Simulation summary

rMS-RPBEl predicts that SnCs2BrI3 [Immm] (remark: doubtful: it includes the strain energy of another functional's geometry) has a ΔEf of -1.21 eV atom⁻¹.
optPBE-vdW predicts that Y3MnAu5 [R-3] has a DOS within ~0.4 eV of EF of 0.632 states/eV per atom, a spin polarization ratio near the Fermi energy of -11.35 % and a maximum atom-resolved spin moment of 3.797 μ_B.
DFT (PBEsol) gives RuV7 [I4/mmm] a DOS within ~0.2 eV of EF of 1.095 states/eV per atom, a GH of 57.35 GPa, a Young's modulus (Voigt–Reuss–Hill average) of 158.3 GPa, a stiffness matrix element C11 of 291.9 GPa, a stiffness matrix element C12 of 207.2 GPa and a stiffness matrix element C13 of 160.5 GPa.
DFT (PBEsol) gives GaAg3Pd4 [I4/mmm] an atomic volume of 15.2 Å^3/atom.
PBEsol+DMFT predicts that I_Se (3-fold site) in InRh4Se8 [F-43m] (12.5% I-doped) has a largest long-lived d-shell local moment in the paramagnetic state of 0.025 μ_B and a maximum instantaneous local moment of a d shell of 1.179 μ_B.
DFT (PBEsol) predicts that Ru4GeSi3 [P4/mmm] has a DOS within ~0.2 eV of EF of 0.160 states/eV per atom, a GH of 109.4 GPa, a Young's modulus (Voigt–Reuss–Hill average) of 288.4 GPa, a stiffness matrix element C11 of 502.1 GPa, a stiffness matrix element C12 of 141.2 GPa and a stiffness matrix element C13 of 150.9 GPa.
hybrid DFT (HSE06) gives the (100) Sr4SbBr5 surface [C2/m] (9.2 Å thick layer) an ionisation energy of 4.02 eV.
MACE-MPA-0 (machine-learned potential) gives TiTaVNbO8 [Pmm2] an atomic volume of 18.9 Å^3/atom.
DFT (r2SCAN) predicts that the (100) surface of WFePt2 [I4/mmm] (7.5 Å film) (remark: doubtful: it includes the strain energy of another functional's geometry) has a surface energy γ of 2.53 J m-2.
DFT (PBEsol) gives the (010) PbLaO2Cl surface [P21/m] (8.2 Å thick layer) an ionisation energy of 4.95 eV.
DFT-LDA gives Zn2SnMgO4 [Cm] a computed max. energy gap near EF of 1.446 eV and a computed gap between the highest occupied and lowest unoccupied levels of 1.446 eV.
r2SCAN+D3(BJ) gives a sheet of CuAsSe2 [Pnma] (2 layers) a mean distance to the closest neighbouring atom of 2.358 Å, a vertical distance between the top and bottom atoms of 12.60 Å and an average interlayer spacing of 7.395 Å.
PET-OMat-S (machine-learned potential) gives the (101) surface of VWSn [I4/mmm] (9.4 Å film) a surface energy γ of 1.90 J m-2.
r2SCAN+D3(BJ)-ATM gives Ta_Nb (6-fold site) in Dion–Jacobson layered perovskite Nb3Sr2CsO10 (1 out of 6) a computed max. energy gap near EF of 2.237 eV and a computed gap between the highest occupied and lowest unoccupied levels of 2.237 eV.
DFT (r2SCAN) gives the (001) Zn2Fe surface [Cmcm] (6.3 Å thick layer) a vacuum work function of 4.62 eV.
DFT (PBEsol) gives the (10-10) C14 Zn2Ti surface (8.6 Å thick layer) a DOS within ~0.2 eV of EF of 0.614 states/eV per atom, a spin polarization ratio near the Fermi energy of 3.21 % and a maximum atom-resolved spin moment of 1.030 μ_B.